Computed values

Formula  Space group  System  Method  Remark  Result
Ag₄Pd₂InSb  Immm, #71  -  PET-OMAD-S (machine-learned potential)  -  heat of formation -0.1 eV atom⁻¹
LiTl2TiCl6  P-3m1  (10-10) surface, 5.9 Å film  PBEsol  -  work function 4.0 eV
LiZrPdIn  F-43m  neutral Zr-on-Li antisite, 32-atom cell  mBEEF  -  net spin magnetic moment per cell 2.999 Bohr magnetons; largest atomic spin magnetic moment 1.098 Bohr magnetons
ThCr2Si2-type RbCo₂Se₂  -  -  PET-OMat-S (machine-learned potential)  doubtful: it relaxed to a cell whose proportions differ from the given one's by over 8%  average volume per atom 21 Å3/atom
CaPtZnAl₂  I4mm, #107  -  LDA  -  DOS near EF (about ±0.2 eV) 0.489 states/eV per atom
CaMg₃B₁₆  Pm, #6  -  r2SCAN  -  average volume per atom 9 Å3/atom
Ta5Nb3C8  P4/mmm  Hf substituting for Ta (site 2 of 2), 1 in 10  SOGGA  -  substitution energy E_sub -0.9 eV
Cs₂KIrH₆  Fm3̄m, #225  -  r2SCAN  -  average volume per atom 17 Å3/atom
MgSnIn₄S₈  R3m, #160  neutral missing S atom (VS) (next to 4 In), 28-atom cell, chemical potentials of the pure elements  PBEsol  -  formation enthalpy 1.8 eV
TiCoAgAl  P4mm  (110) surface, 4.0 Å film  PBEsol  -  work function 4.3 eV
Na₄RuH₆  R3̄c, #167  Mn atom occupying a Ru lattice site (MnRu), site fraction 1/4  HSE06  -  calculated energy separation between the highest filled and lowest empty states 2.427 eV; net spin magnetic moment per cell 1 Bohr magnetons; largest atomic spin magnetic moment 1.055 Bohr magnetons
LaAuSTe  R3̄m, #166  isolated sheet, 1L  HSE12s  doubtful  calculated smallest valence-to-conduction band gap at the same k-point 0.541 eV